- grain-boundary Ti in fcc Al (Σ13 symmetric tilt, plane (510), axis [001]), substituted for Al, areal solute concentration 0.82 atoms/nm²: r2SCAN + Landauer transport (remark: this method missed its lab check on pure metals' clean boundaries; may not be converged) solute contribution to the specific grain boundary resistance 0.081 fΩ m², Sharvin-corrected specific resistance 0.379 fΩ m², mean electron reflection probability 35.6 %, area-normalised Landauer conductance, G/A 0.9384 ×10¹⁵ S/m²
- surface reaction N₂H₄(ads) → 2 NH₂(ads) on Mo(321) with (CH₃)₃CN preadsorbed at a coverage of 3.0 nm⁻², 1.67 nm² of surface per periodic cell: harmonic transition-state theory on r2SCAN+rVV10//rev-vdW-DF2 (remark: the same calculation in rev-vdW-DF2 missed its lab check on clean surfaces' barriers; the layer has a lower arrangement that the search missed; the layer rearranges into a higher form than its reference, and a lower one may exist; the search may have missed a lower arrangement of the layer) log10(k_f/s⁻¹) at 200 °C 10.9, log10(k_f/s⁻¹) at 300 °C 11.4, log10(k_f/s⁻¹) at 400 °C 11.7, log10 k_b (s⁻¹ per site, unit coverages) at 300 °C -21.3
- sphalerite-type ZnS(110) with a 2:1 mix of molecular and dissociated (SH + H) H₂S, totaling one molecule per surface Zn, band of the skeletal bend at Mo bonded to Cl, two O and S (one mode per cell) at the reacting site after the step S-H* + MoO2Cl2 → S-MoO2Cl* + HCl, cell covering 1.2 square nanometres: PBEsol (remark: not checked against measurements; the product may have lower forms) infrared intensity per cell for polarization perpendicular to the surface 0.2 km/mol
- zincblende GaAs (space group F4̄3m, #216), Cu–S complex (Cu_Ga–S_As), ground-state structure at each charge state q: r²SCAN lowest principal elastic dipole moment at charge 0 (positive sign: defect expands the lattice) -8.4 eV, second-largest principal component of the elastic dipole tensor for charge state 0 (positive if the defect expands the lattice) -2.7 eV, highest principal component of the elastic dipole tensor, P_max (charge state 0, positive for expansion of the host) -2.5 eV
- corundum (Al₂O₃), Hf–Y complex (Hf_Al–Y_Al), ground-state structure at each charge state q: r²SCAN (remark: not checked against measurements) relaxation volume (charge state -1, electron reservoir at the VBM) 28.7 Å^3, charge-state -1 relaxation volume, Fermi level pinned to the conduction band edge 20.7 Å^3, gradient of formation energy against tensile biaxial strain, (001) plane, charge -1, p-type limit (E_F at VBM) -807 meV/%, rate of change of the formation energy with uniaxial-stress tensile strain along [100], q = -1, Fermi energy at the valence band edge, lowest value over orientations -326 meV/%, max. dE_f/dε over orientations (uniaxial stress ∥ [100], tensile ε > 0, q = -1, E_F = E_VBM) -250 meV/%
- α-cristobalite SiO₂(101) surface with 4.9 single silanol groups per nm², band of the O-H stretch of weakly hydrogen-bonded OH bonded to Si (the lower in wavenumber of 2 such; 2 modes per cell) at the reacting site before the step O-H* + SiMe2(NMe2)2 → O-SiMe(NMe2)2* + CH4, cell covering 1.6 square nanometres: r2SCAN+rVV10 (remark: such values missed their lab check in r2SCAN+rVV10; rough for a hydrogen-bonded group) anharmonicity-corrected wavenumber (Morse model) 3499 cm^-1
- Si₂Cl₆ on GaN(0001) with the top Ga atoms 75% OH- and 25% H₂O-covered, adsorbed without dissociation, 0.95/nm²: r2SCAN+rVV10 (remark: partly dissociated, with a bond stretched by over 18%; the slab has an unscreened polarization field; the surface is metastable, as it has a lower form; at best metastable, as a reacted form is lower in r2SCAN+rVV10; a bond of the surface opens) deformation energy of the surface 3.30 eV, distortion energy of the adsorbate, E_dist,ads 3.88 eV, interaction energy between the distorted adsorbate and distorted surface -8.15 eV, nonlocal vdW term of the adsorption energy -0.64 eV
- ordered In₀.₅Al₀.₅P (space group P4̄m2, #115), substitutional Sn on the In site (Sn_In): HSE06 (remark: a lower state may be missing; a charge may not be stable; a further charge may be stable; this method missed its lab check) minimum stable charge q_min -1 e
- single Se atom on free-standing monolayer 1H-MoS₂ with two S vacancies, one per face, as close together as possible: rev-vdW-DF2 on r2SCAN+rVV10 geometries (remark: r2SCAN+rVV10 missed the one such barrier measured; bonds of the sheet break open; partly strain, at r2SCAN+rVV10's lattice constant) transition-state energy for permeation relative to the free atom -1.43 eV, saddle-point energy for passage through the sheet, relative to the pristine-sheet adatom 0.21 eV
- reaction Ti(CH3)2Cp2* → Ti(cyclo[CCHCHCHCH])(CH3)2(Cp)* + H* on N/Ti-terminated TiN(100): optB88-vdW//rev-vdW-DF2 (remark: the same calculation in rev-vdW-DF2 missed its lab check) energy barrier for the surface reaction from the adsorbed initial state 1.16 eV, transition-state energy referenced to the vapour-phase reactant 0.11 eV
- BaTiO₃ (space group P4mm, #99), tetragonal perovskite, [101] uniaxial tensile stress, remaining stresses relaxed to zero: HSE06 on r2SCAN geometries (remark: the same calculation in r2SCAN missed its lab check; in r2SCAN the structure is unstable, or nearly so, even before it's strained; the functionals may not fail in the same way; earlier instabilities weren't tested) ideal strength in tension, estimated at the strain where the r2SCAN stress peaks 7.88 GPa
- amorphous InGaZnO_x (In/Ga/Zn molar ratio 1/4/1), Ga atom (bonded to 4 O; 3.86 Å from the defect) at interstitial H (charge -1; as a hydroxyl; nearest metals Ga at 2.4 Å, Ga at 2.5 Å, Ga at 2.6 Å, Ga at 3.0 Å and In at 3.1 Å): r²SCAN (remark: not checked against measurements; a learned potential made the glass; metals trap two of the electrons, and in HSE06 such forms are almost never as stable as charge +1; without the cell's charged background, about 0.2 eV higher per unit of positive charge; with the core hole its sign may differ) initial-state ΔBE(Ga 1s) vs. the Ga mean in the defect-free film 0.01 eV, initial-state ΔBE(Ga 1s) vs. the same atom without the defect 0.17 eV